LDA on r2SCAN+rVV10 geometries run on short-circuited TiN(111)/Hf₀.₅Zr₀.₅O₂(001)/TiN(111) capacitor with a polar Pca2_1 film and N-terminated electrodes, t = 8 cation layers, ordered alloy, B1 TiN strain-matched to the film, abrupt monodomain model, P = 0 for cubic fluorite, 1/2 excess O per outermost cation at the top interface, P pointing from bottom to top (remark: not checked against measurements; an electrode reconstructed; an electrode reconstructed in the reference capacitor; includes any change in the interface's reconstruction) finished: uncorrected oxygen incorporation energy at the stoichiometric interface with respect to O₂ at 0 K = -1.46 eV per O added
PBEsol on r2SCAN+rVV10 geometries run on RuAl/Hf₀.₅Zr₀.₅O₂/RuAl capacitor (polar Pca2_1 (001) film, (110) electrodes, short-circuited), 8 cation planes thick, ordered alloy, CsCl-type RuAl strained to fit the film, abrupt single-domain model, polarization counted from cubic fluorite, with 1 O added for each outermost cation at its top interface, polarized away from the top interface (remark: not checked against measurements; an electrode reconstructed; includes any change in the interface's reconstruction) finished: uncorrected oxygen incorporation energy at the stoichiometric interface with respect to O₂ at 0 K = -3.30 eV per O added
PBEsol on r2SCAN+rVV10 geometries run on a shorted capacitor of polar (Pca21) Hf0.5Zr0.5O2 (111) between Pt(111) electrodes, 6 cation planes thick, ordered alloy, fcc Pt strained to fit the film, abrupt single-domain model, polarization counted from cubic fluorite, with 1/2 O added for each outermost cation at its top interface, polarized toward the top interface (remark: not checked against measurements; an electrode reconstructed; the film became distorted at an interface; an electrode reconstructed in the reference capacitor; includes any change in the interface's reconstruction) finished: uncorrected oxygen incorporation energy at the stoichiometric interface with respect to O₂ at 0 K = -1.55 eV per O added
r2SCAN+rVV10 run on ferroelectric Pca2_1 HfO₂(111) film sandwiched between Ru(0001) electrodes under short-circuit conditions, 6 cation planes thick, hcp Ru strained to fit the film, abrupt single-domain model, polarization counted from cubic fluorite, with 1 O added for each outermost cation at its top interface, polarized away from the top interface (remark: not checked against measurements; includes any change in the interface's reconstruction) finished: uncorrected oxygen incorporation energy at the stoichiometric interface with respect to O₂ at 0 K = -2.33 eV per O added
PBEsol with a finer k-mesh on r2SCAN+rVV10 geometries run on short-circuited Ir/o-Hf₀.₅Zr₀.₅O₂/Ir heterostructure (polar Pca2_1 phase, all layers (111)-oriented), 6 cation planes thick, ordered alloy, fcc Ir strained to fit the film, abrupt single-domain model, polarization counted from cubic fluorite, with 1 O added for each outermost cation at its top interface, polarized away from the top interface (remark: not checked against measurements; includes any change in the interface's reconstruction) finished: uncorrected oxygen incorporation energy at the stoichiometric interface with respect to O₂ at 0 K = -0.99 eV per O added